Crystal, Space group, System, Method, Remark, Result
LaCoAs2, "I4/mmm, tetragonal", "neutral Co-site vacancy (V_Co), 32 atoms per supercell, pure elements as reference", DFT (r2SCAN), "doubtful: the cells may differ in a second way, such as a distortion that only some of them made, so their differences needn't come from the stated change", E_f 0.28 eV
lithium oxide, "Fm-3m, cubic", "Si dopant on an O site (Si_O), 1-in-16 replacement", DFT (PBEsol), -, net magnetic moment of the simulation cell (spin only) 2 Bohr magnetons; largest atomic spin magnetic moment 0.490 Bohr magnetons
MoCo3Si5, "P3m1, trigonal", -, DFT (r2SCAN), -, a 3.772 Å; lattice parameter c 9.540 Å; mass per unit volume 5.836 g/cc; average nearest-neighbour interatomic distance 2.301 Å; separation of the closest pair of atoms 2.277 Å
ordered CdS0.5Se0.5, "Pmm2, orthorhombic", "Hg dopant on a Cd site (Hg_Cd) (site 5 of 6), 1-in-16 replacement", DFT (r2SCAN), -, energy of substitution 1.12 eV
Mg2Zn3S4Se, Imm2, "neutral Zn-on-S antisite (site 4 of 4), 30-atom cell", DFT (PBEsol), -, computed max. energy gap near E_F 0.645 eV; computed energy separation between the highest filled and lowest empty states 0.355 eV
Ba2LaAg6, -, "(10-10) thin film, t_film ≈ 7 Å, surface ∥ parent {11-20}_hex, Cd replacing the outermost Ag", WC, doubtful, density of states within about 0.2 eV of the Fermi energy 0.939 states/eV per atom
DyAgSb2, "P4/nmm, tetragonal", -, DFT (PBEsol), doubtful, density of states within about 0.2 eV of the Fermi energy 1.972 states/eV per atom
ordered GaP0.125As0.875, "Pmm2, orthorhombic", "neutral As-on-Ga antisite (As_Ga) (site 5 of 5), 32 atoms per supercell, pure elements as reference", DFT-LDA, doubtful: it includes the strain energy of another functional's geometry, E_f 2.10 eV
BaAl2S4, P4/nbm, "(100) surface, 11.5 Å film", DFT (PBEsol), -, EA 2.68 eV
Y6PtIn2, P-62m, -, r2SCAN+SOC, -, density of states within about 0.4 eV of the Fermi energy 1.225 states/eV per atom
Cu7Si, "Fm-3m, cubic", -, DFT (r2SCAN), -, a 7.167 Å
HfNi2As2, "P-3m1, trigonal", -, hybrid DFT (HSE06), -, density of states within about 0.4 eV of the Fermi energy 0.386 states/eV per atom
Ca3Ir4Si4, "I-42m, tetragonal", "Ag dopant on an Ir site (Ag_Ir), 1-in-12 replacement", DFT (r2SCAN), -, a 7.449 Å; lattice parameter c 7.452 Å; average bond length at the dopant site (4 nearest neighbors) 2.571 Å; relative variation of the volume per atom 1.137 %
(110) ordered Hf0.5Ti1.5Cu surface, "P4mm, tetragonal", slab thickness = 4.2 Å, r2SCAN+SOC, -, vacuum work function 4.04 eV
tetragonal scheelite BiVO4, I41/a, "Y substituting for V, 25% Y", hybrid DFT (HSE06), -, computed energy separation between the highest filled and lowest empty states 2.384 eV
Ti2VSe6, "C2/m, monoclinic", -, HSE06+D3(BJ), -, total magnetic moment per atom 0.18 μB/atom
Ti3Zn3N, "Fd-3m, cubic", "Mn dopant on a Zn site (Mn_Zn) (12-fold site), 1-in-12 replacement", TM, -, density of states within about 0.4 eV of the Fermi energy 0.665 states/eV per atom; spin polarization ratio near the Fermi energy -0.30 %; net magnetic moment of the simulation cell (spin only) 2.216 Bohr magnetons; largest atomic spin magnetic moment 2.225 Bohr magnetons
Mg5Pd6Sn, "P2/m, monoclinic", "Li dopant on a Pd site (Li_Pd) (next to 7 Mg, 6 Pd and 1 Sn), 1-in-12 replacement", optB86b-vdW, doubtful: it includes the strain energy of another functional's geometry, energy of substitution 0.90 eV
Ca4LaSe5, "I4/mmm, tetragonal", "neutral Se-site vacancy (V_Se) (next to 6 Ca), 30 atoms per supercell, pure elements as reference", DFT (PBEsol), -, E_f 4.57 eV
Hf2NbC3, I4/mmm, "(001) surface, 6.8 Å film", DFT (r2SCAN), -, vacuum work function 3.45 eV
Pt3Ni3Ge4, "Amm2, orthorhombic", -, DFT (PBEsol), -, density of states within about 0.4 eV of the Fermi energy 0.404 states/eV per atom
AsOF, "Cc, monoclinic", -, MN12-SX, -, computed max. energy gap near E_F 5.577 eV; computed energy separation between the highest filled and lowest empty states 5.577 eV
LiMg2InSe4, "Ama2, orthorhombic", -, DFT (r2SCAN), -, formation energy per atom -1.25 eV per atom
(10-10) ScZr8 surface, "P6/mmm, hexagonal", slab thickness = 22.3 Å, DFT-LDA, doubtful: it includes the strain energy of another functional's geometry, surface energy γ 2.13 J m⁻²